[rev-vdW-DF2] C absorbed interstitially beneath the Al-terminated (110) surface of γ-phase TiAl, indices of the four-atom cell, 1.5 C atoms/nm², most stable site up to 2.15 Å deep: largest displacement of a host atom = 0.17 Å, strain energy of the host lattice = 0.15 eV
[rev-vdW-DF2] the transition state for diffusion of N into the W(100) surface, 1.2 N atoms/nm², between its most stable site on the surface and that up to 2.15 Å deep: largest displacement of a host atom = 0.48 Å, strain energy of the host lattice = 2.28 eV
[rev-vdW-DF2] N/Ru(101̄0) penetration TS, 4.3 at./nm² of adsorbed N (3 per simulation cell), path linking the weakest-bound atom's most stable surface and subsurface (to 2.15 Å depth) sites, others as surface spectators: largest displacement of a host atom (in the cell, from all its N atoms together) = 0.87 Å, strain energy of the host lattice (in the cell, from all its N atoms together) = 2.17 eV
[rev-vdW-DF2] the transition state for diffusion of B into the Si/Ti-terminated C54-TiSi2(131) surface, axes a < b < c, 1.4 B atoms/nm², between its most stable site up to 2.15 Å deep and that 2.15 to 4.3 Å deep (remark: the saddle leads to a state with a displaced host atom): largest displacement of a host atom = 1.27 Å, strain energy of the host lattice = 1.48 eV
[rev-vdW-DF2] subsurface interstitial N under the Si-terminated NbSi2(10-12) surface, the most weakly bound atom of an adsorbed layer of 9.8 N atoms/nm² (10 per cell), with the others left on the surface, most stable site 2.15 to 4.3 Å deep (remark: the layer reconstructs the surface, and other reconstructions may be lower): largest displacement of a host atom (in the cell, from all its N atoms together) = 1.14 Å, strain energy of the host lattice (in the cell, from all its N atoms together) = 6.55 eV
[rev-vdW-DF2] P at a subsurface interstitial site of Nb(110), 1.6 phosphorus atoms per nm², in the most stable of the sites lying 2.15 to 4.3 Å under the surface: largest displacement of a host atom = 0.76 Å, strain energy of the host lattice = 2.53 eV
[rev-vdW-DF2] subsurface interstitial S under the ferromagnetic Ni(100) surface, 1.8 sulfur atoms per nm², in the most stable of the sites lying 2.15 to 4.3 Å under the surface (remark: a host atom moved far off its site): largest displacement of a host atom = 1.36 Å, strain energy of the host lattice = 2.65 eV
[rev-vdW-DF2] transition state for diffusion of Cl into the Ni-terminated δ-Ni2Si(100) surface, axes b < a < c, 1.9 Cl atoms/nm², between its most stable site on the surface and that 2.15 to 4.3 Å deep (remark: a whole plane shifted sideways, so it may depend on the slab's size; the saddle leads to a state with a displaced host atom): largest displacement of a host atom = 1.03 Å, strain energy of the host lattice = 4.58 eV
[rev-vdW-DF2] interstitial O in the subsurface region of the Mo/Si-terminated tetragonal MoSi₂(110) surface, weakest-bound O at 9.3 atoms/nm² (5/cell), most stable subsurface site at depth ≤ 2.15 Å, others still adsorbed (remark: metastable, as a structure with a displaced host atom lies lower): largest displacement of a host atom (in the cell, from all its O atoms together) = 1.45 Å, strain energy of the host lattice (in the cell, from all its O atoms together) = 3.51 eV
[rev-vdW-DF2] saddle point for P migration into the Al-terminated (110) surface of Al₃Ti, 1.4 phosphorus atoms nm⁻², on the path linking the energetically preferred surface and subsurface (to 2.15 Å depth) positions (remark: the saddle leads to a state with a displaced host atom): largest displacement of a host atom = 0.94 Å, strain energy of the host lattice = 2.56 eV
[rev-vdW-DF2] saddle point for F migration into the Si-terminated (011) surface of PtSi, axes b < a < c, the most weakly bound atom of an adsorbed layer of 5.1 F atoms/nm² (4 per cell), with the others left on the surface, between its most stable site up to 2.37 Å deep and that 2.37 to 4.73 Å deep: largest displacement of a host atom (in the cell, from all its F atoms together) = 0.84 Å, strain energy of the host lattice (in the cell, from all its F atoms together) = 2.97 eV
[rev-vdW-DF2] ε-TaN(101̄1), N termination, with F in a subsurface interstitial site, most stable subsurface site within 2.15 Å of the surface, 1.2 F per nm² (remark: metastable, as a structure with a displaced host atom lies lower): largest displacement of a host atom = 0.24 Å, strain energy of the host lattice = 0.89 eV